DFT results

LAK on r²SCAN geometries gives an O atom (bonded to 3 Ga; 3.84 Å from the defect) at an O vacancy (charge 0; the missing O was bonded to 2 Ga and 2 Zn; nearest metals Ga at 1.5 Å, Ga at 1.7 Å, Zn at 2.5 Å, Zn at 2.6 Å and Ga at 3.3 Å) in amorphous Ga-Zn oxide (Ga:Zn = 5:1) (remark: such values missed their lab check; a learned potential made the glass) a ¹⁷O quadrupolar coupling constant C_Q of -5.37 MHz. r²SCAN predicts that an O atom (bonded to 2 In and 1 Ga; 2.75 Å from the defect) at an O vacancy holding one H (charge -1; as H on metal; the missing O was bonded to 2 In and 1 Ga; nearest metals In at 1.8 Å, In at 2.2 Å, Ga at 2.9 Å, Ga at 3.2 Å and Ga at 3.2 Å) in amorphous oxide of In and Ga in the atomic ratio 2:1 (remark: such values missed their lab check; a learned potential made the glass; it may ionize in a larger cell; metals trap two of the electrons, and in HSE06 such forms are almost never as stable as charge +1) has a ¹⁷O quadrupolar coupling constant C_Q of 4.07 MHz and an EFG asymmetry parameter η of 0.13. r²SCAN predicts that an O atom (bonded to 1 In and 2 Ga; 3.42 Å from the defect) at interstitial H (charge +1; as a hydroxyl; nearest metals Ga at 2.5 Å, Ga at 2.7 Å, In at 2.8 Å, Ga at 3.3 Å and Ga at 3.9 Å) in low-density a-InGaZnO4 model with ρ = 4.75 g·cm⁻³ (remark: such values missed their lab check; a learned potential made the glass; includes a lasting rearrangement of the glass) has a ¹⁷O quadrupolar coupling constant C_Q of 7.05 MHz and an EFG asymmetry parameter η of 0.14. r²SCAN with semicore states predicts that an O atom (bonded to 2 In and 2 Zn at 1.93 to 2.16 Å) in amorphous oxide of In and Zn in the atomic ratio 1:3 (defect-free quenched configuration #2) (remark: such values missed their lab check; a learned potential made the glass) has a ¹⁷O quadrupolar coupling constant C_Q of -1.55 MHz. r²SCAN with semicore states gives an O atom (bonded to 2 In and 1 Zn at 1.93 to 2.14 Å) in amorphous In-Ga-Zn oxide (In:Ga:Zn = 3:1:2) (defect-free, quenched sample 3) (remark: such values missed their lab check; a learned potential made the glass) a ¹⁷O quadrupolar coupling constant C_Q of 2.91 MHz. r²SCAN predicts that an O atom (bonded to 2 Ga and 1 Zn at 1.83 to 1.99 Å) in amorphous oxide of Ga and Zn in the atomic ratio 1:1 (defect-free quenched configuration #2) (remark: such values missed their lab check; a learned potential made the glass) has a ¹⁷O quadrupolar coupling constant C_Q of -4.69 MHz and an EFG asymmetry parameter η of 0.76. r²SCAN gives an O atom (bonded to 1 In, 1 Ga and 2 Zn; 2.52 Å from the defect) at an O vacancy (charge 0; the missing O was bonded to 2 In, 1 Ga and 1 Zn; nearest metals In at 1.6 Å, In at 2.0 Å, Zn at 2.5 Å, Ga at 2.8 Å and Zn at 3.6 Å) in amorphous In-Ga-Zn-O (In:Ga:Zn = 5:1:3) (remark: such values missed their lab check; a learned potential made the glass; the sign means little, as η is near 1) a ¹⁷O quadrupolar coupling constant C_Q of 2.91 MHz and an EFG asymmetry parameter η of 0.96. r²SCAN predicts that an O atom (bonded to 4 Zn; 3.24 Å from the defect) at an O vacancy (charge 0; the missing O was bonded to 4 Zn; nearest metals Zn at 1.7 Å, Zn at 1.8 Å, Zn at 2.0 Å, Zn at 2.1 Å and Zn at 2.8 Å) in amorphous In-Ga-Zn oxide (In:Ga:Zn = 1:1:4) (remark: such values missed their lab check; a learned potential made the glass) has a ¹⁷O quadrupolar coupling constant C_Q of -1.48 MHz and an EFG asymmetry parameter η of 0.20. HSE06 on r²SCAN geometries predicts that an O atom (bonded to 3 In and 1 Zn; 3.56 Å from the defect) at an O vacancy holding one H (charge -1; as H on metal; the missing O was bonded to 2 In, 1 Ga and 1 Zn; nearest metals Zn at 1.8 Å, In at 1.8 Å, Zn at 2.5 Å, In at 2.7 Å and In at 3.5 Å) in amorphous In-Ga-Zn-O (In:Ga:Zn = 4:1:1) (remark: such values missed their lab check; a learned potential made the glass; it may ionize in a larger cell; metals trap two of the electrons, and in HSE06 such forms are almost never as stable as charge +1) has a ¹⁷O quadrupolar coupling constant C_Q of 2.96 MHz. r²SCAN predicts that an O atom (bonded to 1 Ga and 2 Zn; 2.89 Å from the defect) at an O vacancy holding one H (charge -1; as H on metal; the missing O was bonded to 1 In and 2 Zn; nearest metals Zn at 1.8 Å, In at 2.1 Å, Zn at 2.8 Å, Zn at 2.8 Å and Zn at 3.0 Å) in amorphous In-Ga-Zn-O (In:Ga:Zn = 1:3:6) (remark: such values missed their lab check; a learned potential made the glass; it may ionize in a larger cell; metals trap two of the electrons, and in HSE06 such forms are almost never as stable as charge +1) has a ¹⁷O quadrupolar coupling constant C_Q of 2.22 MHz and an EFG asymmetry parameter η of 0.54. r²SCAN with semicore states gives an O atom (bonded to 3 In and 1 Ga at 1.88 to 2.25 Å) in amorphous oxide of In and Ga in the atomic ratio 3:1 (defect-free quenched configuration #3) (remark: such values missed their lab check; a learned potential made the glass) a ¹⁷O quadrupolar coupling constant C_Q of 1.35 MHz. r²SCAN gives an O atom (bonded to 3 In and 1 Ga at 1.89 to 2.24 Å) in amorphous In-Ga-Zn-O (In:Ga:Zn = 2:1:1) (defect-free quenched configuration #5) (remark: such values missed their lab check; a learned potential made the glass) a ¹⁷O quadrupolar coupling constant C_Q of -3.31 MHz and an EFG asymmetry parameter η of 0.10. r²SCAN with semicore states predicts that an O atom (bonded to 2 In, 1 Ga and 1 Zn at 1.86 to 2.41 Å) in amorphous In-Ga-Zn oxide (In:Ga:Zn = 4:2:3) (defect-free, quenched sample 6) (remark: such values missed their lab check; a learned potential made the glass) has a ¹⁷O quadrupolar coupling constant C_Q of 1.63 MHz. LAK on r²SCAN geometries gives an O atom (bonded to 2 In and 2 Ga; 2.89 Å from the defect) at an O vacancy holding one H (charge -1; as H on metal; the missing O was bonded to 1 In, 1 Ga and 2 Zn; nearest metals Zn at 1.4 Å, Ga at 1.6 Å, Zn at 2.3 Å, In at 2.4 Å and Ga at 3.4 Å) in amorphous In-Ga-Zn-O (In:Ga:Zn = 1:3:2) (remark: such values missed their lab check; a learned potential made the glass; it may ionize in a larger cell; metals trap two of the electrons, and in HSE06 such forms are almost never as stable as charge +1) a ¹⁷O quadrupolar coupling constant C_Q of 1.66 MHz. r²SCAN predicts that an O atom (bonded to 3 In; 3.11 Å from the defect) at an O vacancy holding two H (charge 0; as two H on metals; the missing O was bonded to 2 In and 1 Ga; nearest metals Ga at 1.9 Å, In at 2.1 Å, In at 2.2 Å, Ga at 3.6 Å and In at 3.7 Å) in amorphous oxide of In and Ga in the atomic ratio 1:1 (remark: such values missed their lab check; a learned potential made the glass) has a ¹⁷O quadrupolar coupling constant C_Q of 5.92 MHz and an EFG asymmetry parameter η of 0.41. r²SCAN predicts that an O atom (bonded to 1 In and 3 Zn; 3.50 Å from the defect) at an O vacancy holding two H (charge 0; as two H on metals; the missing O was bonded to 3 In; nearest metals In at 2.0 Å, In at 2.3 Å, In at 2.8 Å, Zn at 3.5 Å and Zn at 3.6 Å) in amorphous oxide of In and Zn in the atomic ratio 1:5 (remark: such values missed their lab check; a learned potential made the glass) has a ¹⁷O quadrupolar coupling constant C_Q of 2.61 MHz and an EFG asymmetry parameter η of 0.57. r²SCAN predicts that an O atom (bonded to 1 In and 3 Zn; 3.09 Å from the defect) at an O vacancy (charge 0; the missing O was bonded to 1 In and 3 Zn; nearest metals In at 1.6 Å, Zn at 1.8 Å, Zn at 2.3 Å, Zn at 2.4 Å and Ga at 3.6 Å) in amorphous In-Ga-Zn-O (In:Ga:Zn = 1:1:2) (remark: such values missed their lab check; a learned potential made the glass) has a ¹⁷O quadrupolar coupling constant C_Q of 1.90 MHz and an EFG asymmetry parameter η of 0.49. HSE06 on r²SCAN geometries predicts that an O atom (bonded to 2 In and 1 Ga; 3.68 Å from the defect) at an O vacancy holding two H (charge +2; as one H on metal and a hydroxyl; the missing O was bonded to 1 Ga and 3 Zn; nearest metals Zn at 1.8 Å, Zn at 1.9 Å, Zn at 2.1 Å, Ga at 2.4 Å and In at 3.4 Å) in amorphous In-Ga-Zn-O (In:Ga:Zn = 1:2:1) (remark: such values missed their lab check; a learned potential made the glass) has a ¹⁷O quadrupolar coupling constant C_Q of 6.16 MHz. r²SCAN gives an O atom (bonded to 4 In; 3.13 Å from the defect) at an O vacancy holding two H (charge +2; as one H on metal and a hydroxyl; the missing O was bonded to 4 In; nearest metals In at 1.9 Å, In at 2.2 Å, In at 2.3 Å, In at 2.5 Å and In at 3.7 Å) in In2O3 (amorphous) (remark: such values missed their lab check; a learned potential made the glass) a ¹⁷O quadrupolar coupling constant C_Q of -2.10 MHz and an EFG asymmetry parameter η of 0.50. r²SCAN with semicore states gives an O atom (bonded to 2 In and 2 Zn at 1.95 to 2.18 Å) in amorphous In-Ga-Zn oxide (In:Ga:Zn = 3:1:1) (defect-free, quenched sample 3) (remark: such values missed their lab check; a learned potential made the glass) a ¹⁷O quadrupolar coupling constant C_Q of -2.11 MHz. r²SCAN gives an O atom (bonded to 3 In and 1 Ga; 3.07 Å from the defect) at interstitial H (charge -1; as H on metal; nearest metals In at 1.8 Å, Ga at 1.9 Å, Zn at 3.3 Å, In at 3.4 Å and In at 3.4 Å) in amorphous In-Ga-Zn-O (In:Ga:Zn = 2:2:1) (remark: such values missed their lab check; a learned potential made the glass; usually not the lowest form at this charge; includes a lasting rearrangement of the glass) a ¹⁷O quadrupolar coupling constant C_Q of -2.39 MHz and an EFG asymmetry parameter η of 0.66. LAK on r²SCAN geometries predicts that an O atom (bonded to 1 Ga and 2 Zn; 2.75 Å from the defect) at interstitial H (charge -1; as a hydroxyl; nearest metals Zn at 2.4 Å, Zn at 2.4 Å, Zn at 2.6 Å, Zn at 2.6 Å and Zn at 3.3 Å) in amorphous oxide of Ga and Zn in the atomic ratio 1:5 (remark: such values missed their lab check; a learned potential made the glass; it may ionize in a larger cell; metals trap two of the electrons, and in HSE06 such forms are almost never as stable as charge +1; includes a lasting rearrangement of the glass) has a ¹⁷O quadrupolar coupling constant C_Q of 3.73 MHz. HSE06 on r²SCAN geometries predicts that an O atom (bonded to 2 In and 2 Zn; 3.22 Å from the defect) at interstitial H (charge -1; as a hydroxyl; nearest metals Zn at 2.5 Å, Zn at 2.5 Å, Zn at 2.7 Å, In at 2.9 Å and Zn at 3.1 Å) in amorphous oxide of In and Zn in the atomic ratio 1:2 (remark: such values missed their lab check; a learned potential made the glass; it may ionize in a larger cell; metals trap two of the electrons, and in HSE06 such forms are almost never as stable as charge +1; includes a lasting rearrangement of the glass) has a ¹⁷O quadrupolar coupling constant C_Q of -2.43 MHz.